DFT results

* Pb2MgSi2O7 (space group P-421m, #113): TM atomic volume 14 Å³ per atom
* InB4PSb4 (space group I-4, #82): HSE06 atomic volume 19 Å³ per atom
* Ta4WC4 (space group I4/m, #87): PBEsol atomic volume 12 Å³ per atom
* Li3Sn (space group Fm-3m, #225): TM atomic volume 17 Å³ per atom